When BaZnCl4 [Pbcn] is calculated with r2SCAN+rVV10, the Ba-projected mean phonon frequency is 83 cm^-1, the Zn-projected mean phonon frequency is 152 cm^-1 and the Cl-projected mean phonon frequency is 158 cm^-1.

When OsPS [P21/c] is calculated with r2SCAN + SOC (remark: The undoped crystal's own electrons and holes change the coefficient by 10 μV/K or more up to 10¹⁹ per cm³ at 900 K, and the second set's often at heavier doping and lower temperature too. Those values hang on the gap, and on giving electrons and holes the same relaxation time. r2SCAN usually makes a gap too narrow. HSE06 gives these bands a gap of 1.56 eV), the intrinsic thermopower at 600 K with a scattering rate proportional to the density of states is -299 μV K⁻¹ and the intrinsic thermopower at 900 K with a scattering rate proportional to the density of states is -222 μV K⁻¹.

We ran r2SCAN+rVV10 on Sr2MnHfSe5 [Cmc2_1] and found that its Sr-projected mean phonon frequency is 107 cm^-1, its Mn-projected mean phonon frequency is 167 cm^-1, its Hf-projected mean phonon frequency is 99 cm^-1 and its Se-projected mean phonon frequency is 139 cm^-1.

We ran r2SCAN+rVV10 on K2ThSeS2 [C2/m] (temp. 600 K) and found that its lattice contribution to the thermal conductivity parallel to a is 1.0 W/(m·K), its b-axis lattice thermal conductivity is 0.89 W/(m·K) and its phonon thermal conductivity parallel to c is 0.63 W/(m·K).

When BaSn3Te4 [Cmmm] is calculated with HSE06 + SOC, the intrinsic charge-carrier density (ni, 300 K) is 3.1e+14 cm⁻³, the intrinsic charge-carrier density (ni, 600 K) is 8.5e+16 cm⁻³ and the intrinsic charge-carrier density (ni, 900 K) is 1.2e+18 cm⁻³.

We ran r2SCAN + SOC on hafnium indium carbide MAX phase (remark: The undoped crystal's own electrons and holes change the coefficient by 10 μV/K or more up to 10²¹ per cm³ at 300 K, up to 10²¹ at 600 K and up to 10²¹ at 900 K, and the second set's often at heavier doping and lower temperature too. Those values hang on the overlap, and on giving electrons and holes the same relaxation time. r2SCAN can close a real gap) and found that its 300 K thermoelectric power (TEP) without doping is 1 μV K⁻¹, its 600 K thermoelectric power (TEP) without doping is 4 μV K⁻¹ and its 900 K thermoelectric power (TEP) without doping is 7 μV K⁻¹.

We ran HSE06 + SOC on ZnSnAsP [R3m] and found that its intrinsic thermopower at room temperature with a scattering rate proportional to the density of states is -957 μV K⁻¹, its intrinsic thermopower at 600 K with a scattering rate proportional to the density of states is -484 μV K⁻¹ and its intrinsic thermopower at 900 K with a scattering rate proportional to the density of states is -322 μV K⁻¹.

We ran r2SCAN+rVV10 and r2SCAN on ordered CdSe0.5S0.5 [P-4m2] and found that its dominant Raman mode frequency is 145 cm^-1, its area fraction of the most intense Raman line in per cent is 32, its scattering efficiency of the strongest Raman-active phonon is 80 ×10⁻⁹ per cm per sr, its total Raman scattering efficiency S is 250 ×10⁻⁹ per cm per sr and its average electronic dielectric constant is 6.00.

We ran DFT-r2SCAN on α-SrSiO3 [C2/c] (at 600 K) and found that its lattice contribution to the thermal conductivity parallel to a is 1.5 W/(m·K), its b-axis lattice thermal conductivity is 1.5 W/(m·K) and its phonon thermal conductivity parallel to c is 1.9 W/(m·K).

When free holes in Zn2Al2S5 [P2_1] is calculated with HSE06 + SOC, the (PF/τ)_max (300 K) is 6.6 ×10¹⁰ W/(m K² s), the (PF/τ)_max (600 K) is 16 ×10¹⁰ W/(m K² s) and the (PF/τ)_max (900 K) is 22 ×10¹⁰ W/(m K² s).

When HfP2S6 [Fdd2] is calculated with r2SCAN and r2SCAN+rVV10, the total (electronic + ionic) dielectric constant is 8.

When holes in BaSr2S3 [P-3m1] is calculated with HSE06 + SOC, the thermoelectric power (TEP) at 600 K with doping of 1e+18 per cubic centimetre is 663 μV K⁻¹, the thermoelectric power (TEP) at 600 K with doping of 1e+19 per cubic centimetre is 465 μV K⁻¹, the thermoelectric power (TEP) at 600 K with doping of 1e+20 per cubic centimetre is 275 μV K⁻¹ and the thermoelectric power (TEP) at 600 K with doping of 1e+21 per cubic centimetre is 123 μV K⁻¹.

When CoVO3 [P-1] (temp. 300 K) is calculated with r2SCAN+U, the cubic anharmonic force as a percentage of the harmonic force at classical thermal displacements is 15, the four-phonon share of heat-carrying phonon scattering in per cent is 6 and the percent of lattice heat conduction due to interband phonon tunneling is 4.

We ran DFT-r2SCAN on B-tantalum pentoxide [C2/c] and found that its mean αL (1000 K) is 4.7 ×10⁻⁶ K⁻¹ and its mean αL (1300 K) is 4.8 ×10⁻⁶ K⁻¹.

When YBi2Cu2O4Se2 [I4/mmm] is calculated with r2SCAN+rVV10, the Y-projected mean phonon frequency is 180 cm^-1, the Bi-projected mean phonon frequency is 112 cm^-1, the Cu-projected mean phonon frequency is 125 cm^-1, the O-projected mean phonon frequency is 393 cm^-1 and the Se-projected mean phonon frequency is 139 cm^-1.

We ran DFT-r2SCAN on La2HfO5 [C2/c] (temp. 300 K) and found that its lattice contribution to the thermal conductivity parallel to a is 2.6 W/(m·K), its b-axis lattice thermal conductivity is 2.9 W/(m·K) and its phonon thermal conductivity parallel to c is 2.9 W/(m·K).

When CaBiCuSe3 [P21/m] is calculated with r2SCAN+rVV10 (remark: without LO-TO splitting), the highest-frequency Γ mode without LO–TO splitting is 184 cm^-1.

We ran r2SCAN + SOC on ZnGeAsP [Cc] and found that its intrinsic thermopower at 600 K with a scattering rate proportional to the density of states is -182 μV K⁻¹ and its intrinsic thermopower at 900 K with a scattering rate proportional to the density of states is -103 μV K⁻¹.

We ran r2SCAN+U on Ba2FeScO6 [Fm-3m] and found that its 1D u_rms(Ba) at 298 K is 0.067 Å, its 1D u_rms(Fe) at 298 K is 0.052 Å, its 1D u_rms(Sc) at 298 K is 0.066 Å and its 1D u_rms(O) at 298 K is 0.077 Å.

When electrons in Ga4AlSb5 [R3m] is calculated with r2SCAN + SOC (remark: The undoped crystal's own electrons and holes change the coefficient by 10 μV/K or more up to 10¹⁸ per cm³ at 900 K, and the second set's often at heavier doping and lower temperature too. Those values hang on the gap, and on giving electrons and holes the same relaxation time. r2SCAN usually makes a gap too narrow. HSE06 gives these bands a gap of 0.76 eV), the (PF/τ)_max (300 K) is 11 ×10¹⁰ W/(m K² s), the (PF/τ)_max (600 K) is 33 ×10¹⁰ W/(m K² s) and the (PF/τ)_max (900 K) is 69 ×10¹⁰ W/(m K² s).

When HgInPSe [R3m] is calculated with r2SCAN+rVV10, the Hg-projected mean phonon frequency is 60 cm^-1, the In-projected mean phonon frequency is 120 cm^-1, the P-projected mean phonon frequency is 291 cm^-1 and the Se-projected mean phonon frequency is 146 cm^-1.

When Na4MgSi2Se6 [C2] is calculated with DFT-r2SCAN (remark: signs depend on the cell's orientation), the piezoelectric modulus e14 is 0.00 C/m2, the piezoelectric modulus e16 is 0.06 C/m2, the piezoelectric modulus e21 is -0.02 C/m2, the piezoelectric modulus e22 is 0.03 C/m2, the piezoelectric modulus e23 is -0.04 C/m2 and the piezoelectric modulus e25 is -0.02 C/m2.

When PbICl [Pnma] is calculated with r2SCAN+rVV10, the phonon free energy at 50 K is 14 meV per atom, the phonon free energy at 100 K is 4 meV per atom, the phonon free energy at 200 K is -31 meV per atom, the phonon free energy at 298 K is -78 meV per atom, the phonon free energy at 600 K is -266 meV per atom and the phonon free energy at 1000 K is -577 meV per atom.

We ran DFT-r2SCAN on ScNi4Si [Cmmm] and found that its temperature coefficient of resistivity at room temperature is 0.38 % per K, its ρ(77 K) is 1.9 μΩ-cm, its 8 nm wire resistivity at room temperature along the best of three axes is 23 μΩ-cm, its current-weighted carrier mean free path ℓ (300 K) is 7.6 nm, its τ_Drude (300 K) is 15 fs and its electronic contribution to the thermal conductivity at room temperature (Wiedemann–Franz law) is 48 W/(m·K).

When Mg2WO5 [Cmcm] is calculated with DFT-r2SCAN, the average volume per atom is 12 A^3/atom.

When chalcopyrite MgSnP2 (temp. 300 K) is calculated with DFT-r2SCAN, the median heat-carrier MFP is 260 nm, the median group velocity vg of the heat carriers is 2.6 km s⁻¹ and the median lifetime of the phonons responsible for heat conduction is 88 ps.

We ran r2SCAN + SOC on CuScZrSe4 [Imma] (remark: The undoped crystal's own electrons and holes change the coefficient by 10 μV/K or more up to 10¹⁹ per cm³ at 300 K, up to 10²⁰ at 600 K and up to 10²⁰ at 900 K, and the second set's often at heavier doping and lower temperature too. Those values, of which some even have their sign reversed, hang on the overlap, and on giving electrons and holes the same relaxation time. r2SCAN can close a real gap. HSE06 gives these bands a gap of 0.31 eV) and found that its intrinsic Scc(300 K) is -12 μV K⁻¹, its intrinsic Scc(600 K) is 21 μV K⁻¹ and its intrinsic Scc(900 K) is 43 μV K⁻¹.

We ran DFT-r2SCAN on ZnGeF6 (zinc hexafluorogermanate) [P-31c] (remark: without LO-TO splitting) and found that its highest-frequency Γ mode without LO–TO splitting is 690 cm^-1.

When Ni 2p core-level photoemission in NiPt3Si4 [P2_1/m] (reference: NiAl, in space group 221) is calculated with DFT-r2SCAN, the BE relative to EF is 853.29 eV, the core-level shift is 0.49 eV, the core-level shift in the initial-state approximation is 0.60 eV and the screening contribution to the core-level shift is -0.11 eV.

When CaSnRuO6 [P-31c] is calculated with DFT-r2SCAN, the 1D u_rms(Ca) at 298 K is 0.090 Å, the 1D u_rms(Sn) at 298 K is 0.081 Å, the 1D u_rms(Ru) at 298 K is 0.074 Å and the 1D u_rms(O) at 298 K is 0.093 Å.

We ran r2SCAN+rVV10 on Cu2HgSnTe3Se [Cm] and found that its average phonon frequency ⟨ω⟩ is 115 cm^-1, its Debye temperature from the mean lattice vibrational frequency is 221 K, its width of the widest forbidden frequency range between phonon bands is 17 cm^-1, its vibrational energy at 0 K is 21.4 meV per atom and its mass-specific isochoric heat capacity at 298 K is 0.213 J/g·K.

When MnP-type nickel monosilicide (temp. 300 K) is calculated with DFT-r2SCAN, the median heat-carrier MFP is 33 nm, the median group velocity vg of the heat carriers is 3.9 km s⁻¹ and the median lifetime of the phonons responsible for heat conduction is 7.5 ps.